First-principles data

Within HSE06, AgAlMoTi (space group Pmmm, No. 47) is found to have a calculated electronic band gap of 0.0 eV.

FrNa2AsO4 (space group I-42m) was studied in LDA, where its calculated electronic band gap equals 2.9 eV.

ScHfPtZn (space group P4mm) was studied in optB88-vdW, where its calculated electronic band gap equals 0.0 eV.

AuIn<sub>2</sub>Rh (space group P4/mmm, No. 123) was studied in LDA, where its calculated electronic band gap equals 0.0 eV.

beryllium monoxide (space group F-43m, No. 216) (at 2 GPa) was studied in HSE06, where its calculated electronic band gap equals 8.7 eV. In the lab, BeO (P63mc) at ambient pressure shows a band gap of 10.6 eV.

AgAuBa<sub>2</sub>Sb<sub>2</sub> (space group Pc, No. 7) (+0.5% uniaxial strain along [100]) was studied in HISS, where its calculated electronic band gap equals 0.5 eV.

AsCa<sub>4</sub>OSb (space group I4mm, No. 107) (-0.8% biaxial strain in the (100) plane) was studied in HSE12s, where its calculated electronic band gap equals 1.8 eV.

Within r2SCANh, BeS (space group R-3m) is found to have a calculated electronic band gap of 4.4 eV. Experiment gives BeS (F-43m) a band gap of 5.5 eV.